Simulation summary

Task: estimate the PBEsol result for Pd6AuIn8 [R-3].
Answer: lowest zone-center optical phonon frequency (negative if imaginary) 28.99 1/cm

Task: estimate the LDA result for the (100) surface of BaFeCoP2 [I-4m2] (7.4 Å film).
Answer: total magnetic moment per atom 0.13 Bohr magnetons per atom

Q: What does r2SCAN give for cubic Laves phase lanthanum dialuminide [Fd-3m]?
A: The N(E) within ~0.4 eV of E_F is 0.512 states/eV per atom.

Task: estimate the r2SCAN result for a sheet of chromium triiodide (CrI3).
Answer: maximum local spin moment 3.188 Bohr magnetons

Q: What does r2SCAN give for the point defect Sb_{Sn} in Na2ZnSn2S6 [Fdd2] (1 in 8) (remark: doubtful: the cell, or its vacuum, may be too small for this result)?
A: The average nearest-neighbor distance at the 4-coordinate dopant site is 2.517 Å.

Task: estimate the r²SCAN+SOC result for the (110) surface of Sc2ZrPd [P4/mmm] (9.3 Å film).
Answer: N(E) within ~0.2 eV of E_F 0.902 states/eV per atom

Task: estimate the HSE06 result for the neutral point defect Sb_{B} (site 2 of 2) in InGa2B2Sb5 [Cm] (30-atom cell, from the pure elements) (remark: doubtful: it includes the strain energy of another functional's geometry).
Answer: formation energy E_f -0.03 eV

Task: estimate the HSE06 result for the point defect Ga_{Ta} in rhombohedral double perovskite Ba2BiTaO6 (1 in 4) (remark: doubtful: it includes the strain energy of another functional's geometry).
Answer: substitutional energy 6.87 eV

Task: estimate the HSE06 result for the point defect Ge_{In} (10-fold site) in BaRh2In9 [P6/mmm] (1 in 18).
Answer: N(E) within ~0.4 eV of E_F 0.262 states/eV per atom

Task: estimate the HSE06 result for the (110) surface of Ti4RhAg [P4/mmm] (6.4 Å film).
Answer: N(E) within ~0.2 eV of E_F 0.814 states/eV per atom

Task: estimate the PBEsol result for the neutral point defect Si_{Nb} (site 1 of 3) in Nb10Si6C [P-31m] (34-atom cell).
Answer: N(E) within ~0.4 eV of E_F 0.459 states/eV per atom

Task: estimate the PBEsol result for the (101) surface of WPt5Zn4 [P4/mmm] (8.3 Å film).
Answer: surface energy 2.08 J/m²

Task: estimate the HSE06 result for the (110) surface of Y3ScIn4 [P4/mmm] (10.3 Å film).
Answer: WF 3.64 eV

Q: What does r2SCAN give for the point defect P_{In} in chalcopyrite silver indium telluride (1 in 8)?
A: The cell length a is 6.519 Å, the c-axis length is 12.76 Å, the average nearest-neighbor distance at the 4-coordinate dopant site is 2.735 Å and the relative change in volume per atom is -0.607 %.

Q: What does HSE06 give for the (311) surface of L12 Fe3Ge (4.3 Å film) (remark: doubtful: the cells may differ in a second way, such as a distortion that only some of them made, so their differences needn't come from the stated change)?
A: The N(E) within ~0.2 eV of E_F is 0.317 states/eV per atom, the spin polarisation in the vicinity of the Fermi level is -4.57 % and the maximum local spin moment is 3.158 Bohr magnetons.

Task: estimate the HISS result for Pd8PtTe6 [P1] (far pair) (remark: doubtful: it includes the strain energy of another functional's geometry).
Answer: pair interaction energy (negative = attractive) 0.122 eV

Task: estimate the BEEF-vdW result for the (100) surface of Cs5H4Br [C2/m] (13.2 Å film).
Answer: valence band maximum below the vacuum level 3.29 eV

Task: estimate the PBEsol result for VCo3Ni4 [I4/mmm].
Answer: mean atomic volume 10.5 Å3/atom

Q: What does BEEF-vdW give for the point defect Pd_{Ni} in NiAu3 [C2/m] (1 in 8)?
A: The N(E) within ~0.4 eV of E_F is 0.664 states/eV per atom.

Task: estimate the LDA result for the (110) surface of Ti3FeIr2 [P4/mmm] (10.3 Å film) (remark: doubtful: it includes the strain energy of another functional's geometry).
Answer: surface energy 2.72 J/m²

Q: What does LDA give for S substituting for Se (site 2 of 3) in a sheet of Hf2PtSe3Te3 (1 in 9)?
A: The E_vac − E_CBM is 4.75 eV.

Q: What does PET-OMat-S (machine-learned potential) give for the (010) surface of Mg3Se2Te [Cc] (6.5 Å film)?
A: The surface energy is 0.39 J/m².

Q: What does r2SCAN give for the point defect In_{Cd} (next to 2 S and 2 Se) in Cd4S3Se [P-4m2] (1 in 16)?
A: The substitutional energy is 0.88 eV.

Task: estimate the revTPSS result for La2PbGe2 [P4/mbm] (remark: doubtful: it includes the strain energy of another functional's geometry).
Answer: formation energy from the elements -0.84 eV per atom